Q: What does PBE give for a (110) film of LiCl (about 7 Å thick, with Na for the outermost Li)?
A: The IP is 6.04 eV.

Q: What does LDA give for CsCl-type ThP?
A: The DOS near EF (about ±0.4 eV) is 0.659 states/eV per atom.

Q: What does PBEsol give for a neutral missing O atom (site 2 of 8) in monoclinic Bi4CdCaO12 [Pm] (36-atom cell, from the pure elements)?
A: The ΔEf is 0.91 eV.

Task: estimate the MACE-MPA-0 (machine-learned potential) result for Cu replacing Fe in C15 Fe2Hf [Fd-3m] (1 in 16).
Answer: ΔE_sub 0.77 eV

Q: What does HSE06@PBE give for the (010) surface of Ge2N2O [Cmc21] (11.7 Å film)?
A: The calculated electronic band gap is 3.00 eV.

Q: What does rev-vdW-DF2 give for a sheet of W2Se3Te [Pmn21] (2 layers)?
A: The mean NN distance is 2.576 Å, the geometric thickness (center to center of the outermost atoms) is 10.31 Å and the average interlayer distance d is 6.734 Å.

Q: What does PBEsol give for a (10-10) film of MnSb (about 10 Å thick, with Bi for the outermost Sb)?
A: The workfunction is 4.33 eV.

Task: estimate the PBEsol result for Sn replacing Ga in CuAu-ordered AlGaAs2 (1 in 8).
Answer: ΔE_sub 1.37 eV

Q: What does PBEsol give for tetragonal NiCoFe2 [P4/mmm]?
A: The unit-cell parameter a is 3.546 Å and the c is 3.419 Å.

Q: What does PBE+D3(BJ) give for a freestanding sheet of rhombohedral CdCl2 [R-3m] (2 layers)?
A: The EA is 4.23 eV.

Task: estimate the LDA result for the (010) face of hexagonal TiWSi2 [P-6m2] (4.5 Å film).
Answer: workfunction 3.74 eV

Task: estimate the SevenNet-0 (machine-learned potential) result for the (001) face of monoclinic NiPt3Fe2 [P2/m] (19.8 Å film).
Answer: surface energy per unit area 1.31 J m-2

Q: What does PBEsol give for orthorhombic PdKCsCl4 [Imma]?
A: The volume per atom is 32.4 Å^3/atom.

Task: estimate the PBE+D3(BJ) result for Nb replacing Ta (next to 3 S and 3 Se) in trigonal WTaS2Se2 [P3m1] (1 in 6).
Answer: unit-cell parameter a 3.285 Å, c 24.78 Å, mean dopant–neighbour distance over the 6 closest atoms 2.516 Å and relative change in volume per atom -0.110 %

Q: What does PBE give for Mn replacing Co in triclinic Al7Co [P-1] (1 in 4)?
A: The DOS near EF (about ±0.4 eV) is 0.475 states/eV per atom, the electron spin polarization in an energy window around EF is -8.86 %, the M_tot per cell is 2.735 μB and the maximum atom-resolved spin moment is 2.693 μB.

Q: What does PBE give for Al replacing Mg in monoclinic HfMgSi2O7 [C2] (1 in 4)?
A: The unit-cell parameter a is 6.548 Å, the cell parameter along the b axis is 8.538 Å, the c is 4.690 Å, the mean dopant–neighbour distance over the 6 closest atoms is 1.987 Å and the relative change in volume per atom is -1.589 %.

Task: estimate the PBE+D4 result for the (001) face of orthorhombic AgCsCl2 (5.8 Å film) (remark: doubtful: it includes the strain energy of another functional's geometry).
Answer: surface energy per unit area 0.21 J m-2

Q: What does PBEsol give for a neutral missing Al atom (next to 2 Co, 4 Ir and 2 Ni) in orthorhombic Al4NiCo2Ir [Pmm2] (32-atom cell)?
A: The DOS near EF (about ±0.4 eV) is 0.456 states/eV per atom, the electron spin polarization in an energy window around EF is 5.80 % and the maximum atom-resolved spin moment is 0.221 μB.

Q: What does revPBE+D3 give for the (11-20) surface of CdZnSeTe [R3m] (10.9 Å film)?
A: The IP is 5.31 eV.

Q: What does PBE+D3(BJ) give for a sheet of β-GaSe [P63/mmc] (2 layers)?
A: The EA is 3.97 eV.
Experimentally, GaSe (phase not stated) has an electron affinity of 3.35 eV.

Q: What does revPBE+D3 give for N substituting for O in Zn4SO3 [P-43m] (1 in 12)?
A: The calculated maximum gap around the Fermi energy is 0.389 eV and the calculated energy gap between occupied and unoccupied states is 0.000 eV.

Q: What does SevenNet-l3i5 (machine-learned potential) give for monoclinic Ga5InAs3Sb3 [Cm]?
A: The bulk modulus B0 is 43 GPa.

Q: What does PBEsol give for NaCl-type RbH?
A: The average high-frequency dielectric constant is 2.957, the direction-averaged n(0) is 1.720 and the optical anisotropy Δn (ne − no) is 0.000.

Task: estimate the LDA result for a neutral Sb interstitial in cubic Ni3Zr3Sb4 [I-43d] (40-atom cell, from the pure elements) (remark: doubtful: it includes the strain energy of another functional's geometry).
Answer: ΔEf 3.44 eV

Q: What does r²SCAN give for tetragonal Zn4MgO5 [I4/mmm]?
A: The volume per atom is 9.6 Å^3/atom.

Task: estimate the BLYP result for orthorhombic AlGa [Cmmm].
Answer: DOS near EF (about ±0.2 eV) 0.392 states/eV per atom

Task: estimate the PBE result for tetragonal Mg4BaSi3 [P4/mmm].
Answer: DOS near EF (about ±0.4 eV) 0.180 states/eV per atom

Q: What does PBEsol give for LaLuY2O6 [Pm]?
A: The theoretical density is 7.092 g/cm3, the mean NN distance is 2.248 Å, the unit-cell parameter a is 5.809 Å, the cell parameter along the b axis is 3.664 Å, the c is 6.466 Å and the angle β between the conventional lattice vectors a and c is 90.69 degrees.

Q: What does PBEsol give for Pd replacing Ru in tetragonal NiRuSi2 [P4/mmm] (1 in 8)?
A: The ΔE_sub is 1.14 eV.

Q: What does PBEsol give for rhombohedral Ta2BP [R-3m]?
A: The volume per atom is 13.9 Å^3/atom.

Task: estimate the PET-MAD-S 1.6 (machine-learned potential) result for PtAgIrAu3 [P4mm].
Answer: bulk modulus B0 146 GPa

Task: estimate the MACE-MPA-0 (machine-learned potential) result for monoclinic Ta2Y5LaO14 [C2/m].
Answer: E_form -3.56 eV/atom